The band of the O-H stretch of OH bonded to Hf and Si (one mode per cell) at the reacting site before the step Hf-O-H* + InMe3 → Hf-O-InMe2* + CH4 (earlier: HfCl4 binds at O-H and loses Cl as HCl, then H2O replaces the grafted group's Cl with OH, releasing HCl (three times)) on hydroxylated (101) face of α-cristobalite SiO2 with 4.9 OH nm⁻² present as single silanols (1.6 nm² cell) was studied in rev-vdW-DF2, where its mean length of the stretching bonds equals 0.979 Å.

The band of the Si-Cl stretch of Cl bonded to Si (one mode per cell) at the reacting site after the step HfCl4 → HfCl3* + Cl* on p(2×2) buckled-dimer reconstruction of clean Si(100) (1.2 nm² cell) was studied in GGA-PBEsol (remark: the product may have lower forms), where its mean length of the stretching bonds equals 2.078 Å.